First-principles data

According to rev-vdW-DF2, a bilayer of MoSSe (S-Mo-Se from the bottom) on WSe2 sliding from AbA BcB to AbA CaC stacking (registry given bottom first, anions in caps, strained to a shared lattice constant a) (remark: not checked against measurements; sensitive to the choice of valence shells) has an interlayer binding energy (in AbA BcB stacking) of 23.23 meV/Å², a sliding barrier (out of AbA BcB stacking) of 22.06 meV per unit cell, a sliding barrier per area (out of AbA BcB stacking) of 2.393 meV/Å², a barrier height ΔE for sliding out of the AbA CaC registry of 13.17 meV per unit cell and a peak interlayer shear stress (out of AbA BcB stacking) of 607 MPa.

At the harmonic transition-state theory on optB88-vdW//rev-vdW-DF2 level, MoOCl4(a) → MoCl4(a) + O(a) on the Si-terminated (110) face of Mo5Si3 (remark: the same calculation in rev-vdW-DF2 missed its lab check on barriers; it probably has a faster way to split; further bonds break past the saddle) shows a log10(k1/s⁻¹), forward step, T = 200 °C of 9.7, a log10(k1/s⁻¹), forward step, T = 300 °C of 10.2, a log10(k1/s⁻¹), forward step, T = 400 °C of 10.6 and a log10 of the probability of reaction per surface impingement from the gas at 300 °C of 0.0.

At the HSE06+rVV10 on r2SCAN+rVV10 geometries level, one Li atom on free-standing monolayer 1H-MoTe2 with two Te vacancies, one in each face and as close as they can be (where it lands, in a periodic sheet of 61 atoms) shows a HOMO level, with the atom-side vacuum level as zero of -4.85 eV and a lowest unoccupied level relative to vacuum on the atom side of -3.75 eV.

According to HSE06 on r2SCAN geometries, a Zn atom (neighbours O at 1.92, 1.97 and 1.98 Å; nearest metal Zn at 2.87 Å; 1.93 Å from the defect) at an O vacancy (charge +1; the missing O was bonded to 1 In and 2 Zn; nearest metals Zn at 1.9 Å, Zn at 1.9 Å, In at 2.3 Å, Zn at 2.8 Å and Zn at 3.1 Å) in amorphous indium gallium zinc oxide with an atomic ratio of In:Ga:Zn = 5:1:6 (remark: not checked against measurements; a learned potential made the glass; it may ionize in a larger cell; the isotropic part lacks core polarization; this form is never the stable one in HSE06) has a ⁶⁷Zn Fermi contact coupling constant of 171 MHz, a smallest-magnitude ⁶⁷Zn A-tensor principal component of 162 MHz, an intermediate-magnitude ⁶⁷Zn A-tensor principal component of 165 MHz and a zinc-67 principal hyperfine parameter A of largest magnitude of 186 MHz.

At the r2SCAN+rVV10 level, the reaction Si-H* + GeH4 → Si-GeH3* + H2 on H–Si(110) (every top-layer Si singly H-terminated) (surface cell area 1.25 nm²) (remark: not checked against measurements) shows a reaction energy (from the separated reactants to the separated products, with the product in its lowest form found) of -0.21 eV.

According to r2SCAN meta-GGA, a (111)-oriented surface of NaCl (sodium chloride) in Fm-3m (relaxed 1×1 slab with Na and Cl terminations, thickness 16.2 Å, interlayer spacing at the cut 1.62 Å, outermost Na of the Na-terminated surface) (remark: may depend on the slab's thickness) has an outward relaxation relative to the bulk-terminated position of 0.10 angstrom, an in-plane shift Δr∥ from the bulk lattice site of 0.00 angstrom, a Bader effective charge Q of 0.67 e, a shortest Na-Cl interatomic distance of 2.708 angstrom and a magnetic moment on the atom of 0.00 μB.

According to RPBE//rev-vdW-DF2, the C2H4/W(110) adsorption system (remark: the same calculation in rev-vdW-DF2 missed its lab check on binding energies) has a ΔG_ads (harmonic approximation, 200 °C, 10 Pa) of 0.14 eV, a ΔG_ads (harmonic approximation, 300 °C, 10 Pa) of 0.40 eV and a ΔG_ads (harmonic approximation, 400 °C, 10 Pa) of 0.65 eV.

At the DFT (PBEsol) level, Pca2₁ HfO2 with Y on 6.25% and Nb on 6.25% of the cation sites ((001) film, 0% biaxial strain, Hf28Y2Nb2O64 SQS cell, single domain, axis 1 = long axis, axis 3 ∥ P (fluorite reference)) (remark: not checked against measurements) shows a stiffness coefficient C11 of 374 GPa, a stiffness coefficient C22 of 388 GPa, a stiffness coefficient C33 of 378 GPa, a stiffness coefficient C23 of 129 GPa, a stiffness coefficient C13 of 115 GPa and a stiffness coefficient C12 of 147 GPa.

At the LAK with a full core hole on r2SCAN geometries level, an O atom (neighbours Ga at 1.93 Å (which has 5 O), In at 2.05 Å (5 O), In at 2.10 Å (6 O), Zn at 2.34 Å (5 O)) in InGaZnO4 (amorphous) (quenched structure 1, no defects, broadening of 1 eV, energy axis shifted so the ZnO peak matches experiment) (remark: not checked against measurements; a learned potential made the glass) shows an oxygen K-edge photoabsorption cross section at peak 1 of 2 of 0.96 Mb and an absolute height of the 2nd of 2 peaks in the oxygen K-edge absorption spectrum of 0.78 Mb.

At the ωB97M-V/C-PCM//B3LYP-D4 level, the aqueous cleavage of the Ge-O bond of GeH(GeH3)2-OH (a cluster model of germanium) by HF2⁻ (3 further explicit waters, etchant at 1 mol/L, associative path) (remark: this method missed its lab check) shows a ΔG(separated reactants → reactant complex) at 25 °C of 22.9 kJ mol⁻¹, a ΔG(separated reactants → TS1) for Ge-F formation with 2 H transfers at 25 °C of 48.6 kJ mol⁻¹, a G_rel of the 1st intermediate (adduct, T = 25 °C, referenced to separated reactants) of 34.2 kJ mol⁻¹, a Gibbs free energy change from the isolated reactants to the second transition state (involving 2 H transfers) at 25 °C of 54.8 kJ mol⁻¹, a ΔG(IM2) relative to isolated reactants (adduct, T = 25 °C) of 24.9 kJ mol⁻¹ and a ΔGPC relative to isolated reactants (T = 25 °C) of 12.0 kJ mol⁻¹.

According to r2SCAN+rVV10//rev-vdW-DF2, the decomposition of surface-bound CH3C(CH2)(CH3)N to surface-bound CH3C(CH2)CH3 and nitrogen adatom on Mo(110) (remark: the same calculation in rev-vdW-DF2 missed its lab check) has an activation energy (Ea) relative to the adsorbed reactant state of 0.67 eV.

At the PBE0-D3(BJ)//ωB97X-D3(BJ) level, the gas-phase dissociative electron attachment e⁻ + Ti(SMe)4 → Ti(SMe)3 + SMe⁻ (remark: not checked against measurements) shows a 0 K thermochemical limit for the reaction of 1.24 eV.

According to r2SCAN-D4//ωB97X-D3(BJ), gaseous Rh(OAc)2 (name: bis(acetato)rhodium) (remark: not checked against measurements) has a first vertical ionization energy of 8.32 eV, a vertical electron affinity EA_v of 1.44 eV, an EA_ad of 1.49 eV and a vertical photodetachment energy of the anion of 1.64 eV.

According to rev-vdW-DF2//r2SCAN+rVV10, the etch step *Ru + *Cl → RuCl(g) (the Ru is an adatom, and takes Cl from the terrace) on Ru(0001) with 1.0 Cl per nm² on its terrace (1.01 nm² cell) (remark: not checked against measurements; a structure isn't fully relaxed; its electronic state is in doubt) has a ΔE to the adsorbed final state, prior to desorption of 0.38 eV.

According to r2SCAN on HSE06 geometries, the (Cu_Zn–V_O) defect complex in wurtzite zinc oxide (charge +2, spin 1/2, about Cs symmetry, nucleus: Zn with 4 O at 1.95 to 2.01 Å, 3.15 Å from the atom with the most spin, mean of 2 alike) (remark: the isotropic part lacks core polarization) has an isotropic part of the zinc-67 hyperfine coupling of -1.16 MHz and an axial hyperfine parameter b(⁶⁷Zn) (where A∥ = a + 2b) of 1.22 MHz.

At the r2SCAN+rVV10 level, an O atom (in a molecule with no bond to the surface; bonded to C and Si; one of 2 alike) of intact adsorbed (3-aminopropyl)triethoxysilane on amorphous SiO2 with 4.1 OH per nm² (coverage 0.69 per nm²) (remark: one small patch, and a learned potential made the glass; the surface is metastable, as it has a lower form) shows a bond length d(O-C) of 1.44 angstrom, a bond length d(O-Si) of 1.62 angstrom and a height z (z = 0 at the top heavy atom of the adsorbate-free surface) of -0.2 angstrom.

At the r2SCAN meta-GGA level, H trapped at a vacancy of Ta in Ta2N in P-31m (H next to 3 Ta and 1 N) (remark: rough, from a coarse k-mesh) shows a relaxation volume of -3.5 Å³.

According to transition-state theory on ωB97M-V//r2SCAN+rVV10, tetrakis(dimethylamido)hafnium adsorbed on a full inhibitor layer of acetylacetone (enol) (bound by Hacac + OH* → C5H7O2* + H2O; 3.0 per nm²) on hydroxylated ZrO2(-111) in the monoclinic phase, with 4.5 bridging OH/nm² (surface cell area 1.33 nm², p = 10 Pa) (remark: not checked against measurements; with estimated vibrations) has a log10 θeq of the intact molecule at 250 °C, neglecting reactions of -9.5.

According to r2SCAN meta-GGA, an In atom (bonded to 5 O; 3.62 Å from the defect) at an O vacancy (charge +2; the missing O was bonded to 3 In; nearest metals In at 2.2 Å, In at 2.3 Å, In at 2.3 Å, In at 3.6 Å and In at 3.6 Å) in non-crystalline In-Ga oxide of metal composition In:Ga = 3:1 (remark: not checked against measurements; a learned potential made the glass; without the cell's charged background, about 0.2 eV higher per unit of positive charge; with the core hole its sign may differ) has an initial-state contribution to the In 1s binding energy shift from the average over In atoms in the defect-free film of -0.08 eV and an initial-state In 1s core-level binding energy shift relative to the same atom in the defect-free structure of -0.13 eV.

According to PBEsol ΔSCF on HSE06 geometries, a Ga atom (bonded to 1 H at 1.57 Å, 1 O at 1.86 Å and 2 As at 2.48 to 2.59 Å; 0.5 Å into the In0.5Ga0.5As from the interface) in a stack of Al2O3 on cation-terminated In0.5Ga0.5As(001) (remark: atoms' shifts narrowly missed their lab check; one small model of the interface; the alloy is an ordered stand-in) has a Ga 2p chemical shift from the average binding energy in the bulk-like region of the In0.5Ga0.5As of -0.41 eV, an initial-state Ga 2p CLS (vs. In0.5Ga0.5As interior average) of -0.87 eV and a final-state term of ΔEB(Ga 2p) relative to the mean line in the In0.5Ga0.5As interior of 0.46 eV.

At the ωB97M-V/SMD//B3LYP-D4 with no outer waters level, the aqueous [Co(H2O)6]²⁺ ion (oct., spin mult. 4) shows a WBI(Co–OH₂) of 0.16.

At the scalar-relativistic r2SCAN level, an isolated pair of neutral K and Kr atoms (lowest electronic state found, the interaction energy over the bare nuclei's repulsion) (remark: not checked against measurements) shows a φ(r = 3.25 Å) of 3.22e-05 and a φ(r = 3.5 Å) of 1.86e-05.

At the DFT (PBEsol) level, polar orthorhombic (Pca21) HfO2 with Si on 6.25% of the cation sites, with the dopants filling adjacent cation planes in turn, normal to the polar phase's c axis (stress-free, Hf30Si2O64 cell, uniform polarization reversal with oxygen crossing the cation planes, through Pbcm) (remark: the same calculation in r2SCAN+rVV10 missed its lab check; real films switch at far lower fields) shows a homogeneous-switching coercive field from the path's steepest slope, forward of 25.3 MV/cm and a backward intrinsic coercive field (maximum-slope estimate from the switching path) of 25.8 MV/cm.

At the LAK on r2SCAN geometries level, a Zn atom (bonded to 4 O; 2.42 Å from the defect) at an O vacancy holding one H (charge +1; as H on metal; the missing O was bonded to 1 In and 3 Zn; nearest metals Zn at 1.7 Å, In at 2.2 Å, Zn at 2.4 Å, Zn at 2.5 Å and In at 3.3 Å) in amorphous In-Zn oxide (In:Zn = 1:1) (remark: such values missed their lab check; a learned potential made the glass) shows a nuclear quadrupole coupling constant C_Q of ⁶⁷Zn of -16.0 MHz.